DFT results

the gas-phase oxidative addition Ir(C2H4)(acac) + SiH4 → IrH(C2H4)(SiH3)(acac), acac: acetylacetonate
functional: ωB97X-D3(BJ)
Hirshfeld charge q_Ir in reactant 1: 0.18 e
separation between the Si and H atoms of the second reactant's reacting bond: 1.48 Å
MBO(Si–H) for the reacting bond in the second reactant: 0.96
q_Hirshfeld(Si) in reactant 2: 0.29 e

the gas-phase oxygen transfer Ir(C2H4)Cp + N2O → IrO(C2H4)Cp + N2
functional: ωB97X-D3(BJ)
Hirshfeld charge q_Ir in reactant 1: 0.16 e
separation between the N and O atoms of the second reactant's reacting bond: 1.18 Å
MBO(N–O) for the reacting bond in the second reactant: 1.74
Hirshfeld partial charge on N at the reaction site of the second reactant: 0.22 e